Calculated properties

## amorphous InGaZnO4 (cooled at 3 K/ps), O atom (bonded to 1 In and 2 Ga; 3.06 Å from the defect) at an O vacancy (charge +2; the missing O was bonded to 3 In and 1 Zn; nearest metals In at 2.2 Å, In at 2.3 Å, In at 2.6 Å, Zn at 2.7 Å and Ga at 3.1 Å)
r²SCAN results
remark: such values missed their lab check; a learned potential made the glass
¹⁷O quadrupole coupling constant (C_Q): 5.82 MHz
quadrupole asymmetry parameter η: 0.68

## a parallel bilayer of MoSe2 midway between AbA BcB and AbA CaC stacking, under a vertical pressure of 1 GPa, sites lettered from the bottom, anions in capitals
optB86b-vdW results
remark: not checked against measurements; sensitive to the choice of valence shells
total energy (enthalpy under pressure) referenced to AbA BcB stacking: 23.64 meV per unit cell
interlayer separation measured between the facing planes of atoms: 3.162 Å

## HF2⁻-mediated Si–O bond breaking with NH4⁺ participation in the SiO2 model compound Si(OH)2F-OSi(OH)3 in water, 3 further explicit waters, etchant at 1 mol/L, its parts already together, associative path
ωB97M-V/SMD//B3LYP-D4 results
remark: this method missed its lab check
free energy of activation ΔG_act (25 °C, max. rise from reactants or any prior minimum): 41.6 kJ/mol
lg(k/s⁻¹) per bond from Eyring theory at 25 °C and c(preassociated etchant) = 1 mol/L: 5.5

## SiF3I surface species on tetragonal MoSi2(110) with Mo and Si in the outermost layer
optB88-vdW//rev-vdW-DF2 results
remark: the same calculation in rev-vdW-DF2 missed its lab check
adsorption energy (negative values indicate binding): -0.84 eV
formation energy relative to HF(g), SiH4(g), HI(g) and H2(g): -5.44 eV

## surface-fluorinated monoclinic HfO2(-111) (F coverage: 18.3 atoms/nm²), ligand transfer F* + SiCl4 → Cl* + SiFCl3, which hands Cl to a top Hf atom (originally bonded to 5 F and 3 O), 1.31 nm² cell
RPBE//r2SCAN+rVV10 results
remark: r2SCAN+rVV10 missed its lab check on barriers; other bonds change too; the product has a lower form; the starting site has a lower form; the surface is metastable, as it has a lower form
Ea,overall (largest rise from any state to a later one, incl. desorption): 1.97 eV

## H-covered 4H-SiC(0001), reaction CH3(g) + H* → CH4(g) (abstraction by a radical) at a surface Si atom, 0.98 nm² cell
rev-vdW-DF2//r2SCAN+rVV10 results
remark: r2SCAN+rVV10 missed its lab check on barriers
Ea from the adsorbed state: 0.04 eV
energy of the transition state above the separated reactants: -0.06 eV
reverse barrier height with respect to the products in their adsorbed state: 0.93 eV
Ea,overall incl. desorption (largest energy increase from any state to a later one): 0.10 eV

## surface reaction CH3CH2I_ads → CH2CH2I_ads + H_ads on Mo(110) with 2.7 × 10¹⁴ cm⁻² of preadsorbed CH2CHCH2, 1.12 nm² cell
harmonic transition-state theory on RPBE//rev-vdW-DF2 results
remark: the barrier may be too high, as the path starts above the reactants' lowest state; the saddle is mainly another motion than the bond's breaking; further bonds break past the saddle
log₁₀ of the forward rate constant kf (s⁻¹) at 200 °C: 6.9
log₁₀ of the forward rate constant kf (s⁻¹) at 300 °C: 7.9
log₁₀ of the forward rate constant kf (s⁻¹) at 400 °C: 8.5
lg(k_rev/s⁻¹) at 300 °C, site-normalised, unit coverages: 9.5

## Si, (C_i + O_i) complex, charge +1, spin 1/2, about Cs symmetry, nucleus: Si with 1 C at 1.81 Å and 3 Si at 2.34 to 2.39 Å, 1.81 Å from the atom with the most spin
PBEsol on HSE06 geometries results
remark: sensitive to the k-mesh
Voronoi spin population of the atom: 0.024 electrons

## clean W(110), bis(tert-butylimido)bis(dimethylamido)molybdenum adsorbed on a full inhibitor layer of 3-hexyne (bound by hexyne → C6H9* + ½ H2; 3.4 per nm²), less one molecule per cell,, 1.48 nm² cell
transition-state theory on rev-vdW-DF2//r2SCAN+rVV10 results
remark: not checked against measurements; with estimated vibrations
log10 of the first-order rate constant for molecular desorption in s⁻¹ at 150 °C: 11.8

## wz-AlN:Zn,Si with 8.33% Zn and 8.33% Si as percentages of all cation sites, (0001) film at +1% biaxial strain, one quasi-random Al40Zn4Si4N48 cell
r²SCAN results
remark: the same calculation in r2SCAN+rVV10 missed its lab check
ε∞,⊥: 4.34
high-frequency relative permittivity ε∞ along c: 4.53

## LiCaGe2 (Pnma), r2SCAN structure, axes b < a < c
r2SCAN+SOC results
ballistic-limit conductance per cross-sectional area, current crossing the (001) plane: 0.183 ×10¹⁵ S/m²
ballistic-limit conductance per cross-sectional area, current crossing the (100) plane: 0.200 ×10¹⁵ S/m²
ballistic-limit conductance per cross-sectional area, current crossing the (010) plane: 0.335 ×10¹⁵ S/m²
ballistic-limit conductance per cross-sectional area, current crossing the (110) plane: 0.332 ×10¹⁵ S/m²
ballistic-limit conductance per cross-sectional area, current crossing the (101) plane: 0.191 ×10¹⁵ S/m²
ballistic-limit conductance per cross-sectional area, current crossing the (011) plane: 0.325 ×10¹⁵ S/m²

## gaseous Ga(OH)3, name: trihydroxogallium
binary-encounter-Bethe (BEB) theory on Hartree-Fock orbitals with an ωB97M-V threshold results
remark: not checked against measurements
Maxwellian-averaged ionization rate coefficient at an electron temperature of 2 eV: 7.2e-17 m³/s
Maxwellian-averaged ionization rate coefficient at an electron temperature of 3 eV: 8e-16 m³/s
Maxwellian-averaged ionization rate coefficient at an electron temperature of 5 eV: 6.7e-15 m³/s
Maxwellian-averaged ionization rate coefficient at an electron temperature of 10 eV: 4.2e-14 m³/s

## HCl adsorbed on a free monolayer of WSe2, coverage 0.66 per nm², intact
r2SCAN+rVV10 results
remark: not checked against measurements
E_ads (negative for stable adsorption): -0.16 eV

## the gas-phase reaction SnH3(OiPr) → SnH2 + iPrOH
ωB97M(2)//PBE0-D3(BJ) results
remark: not checked against measurements
298 K reaction enthalpy: 98.2 kJ/mol

## non-crystalline In–Ga–Zn oxide with [In]:[Ga]:[Zn] = 3:1:1, O atom (bonded to 1 In, 1 Ga and 1 Zn; 2.86 Å from the defect) at an O vacancy holding one H (charge -1; as H on metal; the missing O was bonded to 3 In; nearest metals In at 1.8 Å, In at 2.0 Å, In at 2.5 Å, Zn at 2.6 Å and In at 3.6 Å)
HSE06 on r2SCAN geometries results
remark: such values missed their lab check; a learned potential made the glass; metals trap two of the electrons, and in HSE06 such forms are almost never as stable as charge +1
¹⁷O quadrupole coupling constant (C_Q): 5.14 MHz

## clean Ru(0001), surface Ru atom (bonded to 9 Ru, and to N and Hf of the adsorbate; 0.1 Å above the adsorbate-free surface's top heavy atom; one of 2 alike) beside the adsorbed product of the step Hf(NMe2)4 → Hf(NMe2)3* + NMe2*, coverage 0.99 per nm²
PBEsol ΔSCF on r2SCAN+rVV10 geometries results
remark: its lab check passed, but had no case like this; the product may have lower forms
BE(Ru 3d5/2) relative to the Fermi edge with single-line experimental calibration: 279.83 eV
Ru 3d5/2 relative binding energy (substrate line set to zero): -0.16 eV